Computed values

We ran r²SCAN+rVV10 on Al(100) [Fm-3m] on a Cu3TaTe4(100) [P-43m] substrate (remark: this method failed a lab check: work of separation) and found that its work of separation is 0.793 J/m². When LiOH(001) [P4/nmm] on a Na2Te(110) [Fm-3m] substrate is calculated with r²SCAN+rVV10 with HSE06 band edges, the valence offset (film less substrate) is -2.49 eV and the conduction offset (film less substrate) is 0.975 eV. When ZnTe(110) [F-43m] on an InP(110) [F-43m] substrate is calculated with r²SCAN+rVV10 with HSE06 band edges, the valence offset (film less substrate) is 0.290 eV and the conduction offset (film less substrate) is 0.942 eV. We ran r²SCAN+rVV10 with HSE06 band edges on P42/mnm TiO2(100) on P42/ncm AuBr(001) and found that its valence offset (film less substrate) is -2.42 eV and its conduction offset (film less substrate) is -1.55 eV. When Sb/ZnS(110) is calculated with r²SCAN with HSE06 band edges (remark: this method failed a lab check: a barrier's change between two contacts on one III–V crystal; this method failed a lab check: a barrier's change between two nitrides or other such compounds on Si or Ge), the electron barrier is 1.39 eV and the hole barrier is 1.97 eV. We ran r²SCAN+rVV10 on TeO3 (Fd-3m) and found that its density is 4.66 g/cm³ and its cohesive energy is 3.71 eV/atom. When TeO3 (α) is measured, the density is 5.07 g/cm³. We ran HSE06 on In3ClF2 (R3) and found that its calculated least direct gap is 2.35 eV and its calculated band gap with spin-orbit coupling is 2.11 eV. When the (10-11) surface plane of BaCuSi2BS7 (P3_1) is calculated with r²SCAN (remark: may be polar), the surface energy is 0.44 J/m². We ran r²SCAN+rVV10 on LiCl(100) [Fm-3m] on a ZrO2(100) [Pca2_1] substrate and found that its work of separation is 1.10 J/m², its shortest distance across is 1.86 Å and its interface dipole is -0.706 eV. We ran r²SCAN+rVV10 on Bi(0001) [R-3m] on an InF3(01-12) [R-3c] substrate and found that its shortest distance across is 2.64 Å and its interface dipole is -0.824 eV. We ran HSE06 + SOC on the In0.375Ga0.625As0.875Sb0.125/Ga0.375In0.625As interface (substrate: InP(001)) and found that its electron barrier from the first layer into the second is -0.108 eV, its hole barrier from the first layer into the second is 0.142 eV, its calculated first layer's gap is 0.502 eV and its calculated second layer's gap is 0.536 eV. When Fd-3m Si(110) on Pn-3m SiC2N4(110) is calculated with r²SCAN+rVV10, the work of separation is 0.882 J/m², the shortest distance across is 1.85 Å and the interface dipole is 0.613 eV. We ran r²SCAN+rVV10 with HSE06 band edges on Fm-3m SrO(100) on I4/mmm Ba4As2O(001) and found that its valence offset (film less substrate) is -2.28 eV and its conduction offset (film less substrate) is 1.36 eV. When double-layer PdTe2 is calculated with r²SCAN+rVV10 (remark: this method failed a lab check: work of separation), the work of separation is 0.571 J/m². When NaCl(100) [Fm-3m] on a CdSnAs2(100) [I-42d] substrate is calculated with r²SCAN+rVV10, the work of separation is 0.118 J/m², the shortest distance across is 3.16 Å and the interface dipole is -0.0139 eV. We ran r²SCAN+rVV10 on YAlO3(001) [Pnma] on a KLaO2(10-14) [R-3m] substrate and found that its work of separation is 0.920 J/m², its shortest distance across is 2.19 Å and its interface dipole is 1.83 eV. We ran r²SCAN+rVV10 on NaCl(110) [Fm-3m] on a BP(110) [F-43m] substrate and found that its work of separation is 0.275 J/m², its shortest distance across is 1.98 Å and its interface dipole is -2.12 eV. We ran r²SCAN+rVV10 with HSE06 band edges on BaMgF4(010) [Cmc2_1] on a Ba3Nb2O8(01-12) [R-3m] substrate and found that its valence offset (film less substrate) is -2.86 eV and its conduction offset (film less substrate) is 0.413 eV. When bilayer PbSb2Te4 is calculated with r²SCAN+rVV10, the normal stiffness is 30.5 GPa/nm, the shear stiffness is 17.5 GPa/nm and the gap between the layers' outermost nuclei is 2.94 Å. We ran r²SCAN+rVV10 on ZnSe(110) [F-43m] on an Ag2ZnSnS4(103) [I-42m] substrate, fit 3 and found that its work of separation is 0.574 J/m², its shortest distance across is 2.32 Å and its interface dipole is -0.102 eV. When the (121) surface plane of Sc3P (Pnma) is calculated with r²SCAN, the surface energy is 1.53 J/m². When Cmcm NaAlF4(010) on I41/amd TiO2(101) is calculated with r²SCAN+rVV10, the work of separation is 0.410 J/m², the shortest distance across is 2.35 Å and the interface dipole is 0.150 eV. We ran r²SCAN+rVV10 on TiAlN2(001) [P4/mmm] [rock salt (100)] on a LiF(100) [Fm-3m] substrate and found that its shortest distance across is 2.07 Å and its interface dipole is 1.49 eV. When Bi2Te2Se on WSe2 is calculated with r²SCAN+rVV10, the binding energy is 15.3 meV/Å² and the spacing is 3.62 Å.